Calculated properties

the first intermediate in the aqueous cleavage of the Si-N bond of Si(CH3)2(NH2)-NHSiH3 (a cluster model of SiCN) by acid hydrolysis with H3O⁺, 3 further explicit waters, etchant at 1 mol/L, associative path; at this point: adduct; ωB97M-V/SMD//B3LYP-D4; Si-N WBO (bond to leaving group): 0.73; IAO charge on the central Si atom: 1.59 e; IAO charge q(N) of the leaving atom: -1.14 e; Wiberg bond index of the newly formed Si–O bond: 0.54
Si(OH)3-NHBH2 cluster model of SiBN at the third transition state of silicon–nitrogen bond scission by HF2⁻ in water, 3 further explicit waters, etchant at 1 mol/L, associative path; at this point: Si-N breaks; ωB97M-V/SMD//B3LYP-D4; Si-N WBO (bond to leaving group): 0.19; IAO charge on the central Si atom: 1.96 e; IAO charge q(N) of the leaving atom: -0.82 e